Calculated properties

PBEsol predicts that the Vac_Se^0 defect in LaNaSe2 (R-3m) (52-atom host supercell) (remark: doubtful: the moment doesn't fit the electron count, so bands are partly filled on this k-mesh) has a M_tot per cell of 1.246 μB and a highest spin moment of any atom of 0.069 μB.

PBEsol gives Ni substituting for Rh in RhCo3Al4 (P4/mmm) (1 in 4) a ΔE_sub of 0.93 eV.

B3PW91 predicts that Ba4Au2S4BrCl (P2/m) (remark: doubtful: the cells may differ in a second way, such as a distortion that only some of them made, so their differences needn't come from the stated change) has a theoretical bandgap of 3.54 eV.

HSE06 predicts that the Vac_Cl^0 defect in a sheet of Ag2Cl6Hf (36-atom host supercell) has an electron affinity of 4.34 eV.

MACE-MPA-0+D3(BJ) (machine-learned potential) gives the Vac_O^0 defect (next to 3 Zr) in O3PbZr (P21/c) (40-atom cell, chemical potentials of the pure elements) a formation energy of 5.51 eV.

r²SCAN predicts that the Na_Al defect (site 1 of 3) in Al5Mo (P6322) (substitution level 1/40) has a lattice parameter along the a axis of 4.890 Å, a unit-cell edge length c of 8.861 Å, a ⟨d⟩ from the doped site to its 12 NNs of 2.833 Å and a relative variation of the volume per atom of 1.060 %.

r2SCAN+rVV10 gives the (110) surface plane of F6FeY (Fm-3m) (thickness t = 8.7 Å) a WF of 6.55 eV.

PBE0 predicts that the S_i^0 defect in ordered W0.75Mo0.25S0.75Se1.25 (Pm) (24-atom host supercell) has a theoretical maximum gap around the Fermi energy of 1.678 eV and a theoretical energy gap between occupied and unoccupied states of 1.678 eV.

PBEsol gives the (110) surface plane of Cu2Nb3 (I4/mmm) (thickness t = 4.6 Å) a WF of 4.57 eV.

SCAN+rVV10 gives the As_P defect in P2S3 (Pmn21) (substitution level 1/16) (remark: doubtful: it includes the strain energy of another functional's geometry) a ΔE_sub of 0.06 eV.

PBEsol predicts that the Fe_Co defect (site 8 of 8) in Co8Ir3Rh5 (P3m1) (12.5% Fe substitution) has a lattice parameter along the a axis of 2.626 Å, a unit-cell edge length c of 33.21 Å, a ⟨d⟩ from the doped site to its 12 NNs of 2.587 Å and a relative variation of the volume per atom of 0.411 %.

PET-OMat-S (machine-learned potential) gives the Mo_Ti defect (14-fold site) in CSiTi3 (Cmcm) (substitution level 1/18) a ΔE_sub of 0.54 eV.

PET-OMat-S (machine-learned potential) gives CoPt6Ni5 (Cmmm) a mean atomic volume of 13.3 Å³ per atom.

PBEsol gives the P_Al^0 defect (next to 4 Sb) in ordered In0.6Al0.4P0.6Sb0.4 (Cm) (30-atom cell, chemical potentials of the pure elements) a formation energy of 1.73 eV.

rVV10 predicts that a free-standing 2D crystal of Cl4MoOTl (C2) (thickness of 2 layers) has an electron affinity of 5.73 eV.

HSE06 gives ordered CsPbI2.25Br0.75 (Pm) a mean nearest-neighbor distance dNN(Br) of 3.105 Å and a mean nearest-neighbor distance dNN(I) of 3.185 Å.

optPBE-vdW gives the (001) surface of SnGe (Pmma) (12.3 Å film, hydrogen-capped) a WF of 4.78 eV.

r2SCAN+SOC predicts that ordered Cd0.8Zn0.2Se0.4Te0.6 (Imm2) has a theoretical bandgap of 0.77 eV.

AM05 predicts that PtS12SnTa4 (P-1) (remark: doubtful: it includes the strain energy of another functional's geometry) has an excess enthalpy over a mechanical mixture of C2/m PtTa2S6 and C2/m SnTa2S6 of 14.73 meV per atom.

PBEsol gives AgAuZr2 (P4/mmm) a lowest zone-center optical phonon frequency (negative if imaginary) of 85.29 1/cm.

PBEsol gives the (110) surface plane of Fe3NiPt2 (P4/mmm) (thickness t = 7.5 Å) a theoretical bandgap of 0.00 eV.

HSE06 gives the Vac_N^0 defect (next to 1 In and 5 Sc) in In3N8Sc4Y (C2/m) (32-atom host supercell) a theoretical maximum gap around the Fermi energy of 1.435 eV and a theoretical energy gap between occupied and unoccupied states of 0.000 eV.

HSE06 predicts that the (100) surface plane of CuLaNiSi2 (P4/nmm) (thickness t = 6.1 Å) has a WF of 3.82 eV.

PET-MAD-S 1.6 (machine-learned potential) predicts that the Sb_P defect (site 2 of 2) in Al3AsNP (P1) (substitution level 1/8) has a ΔE_sub of 2.17 eV.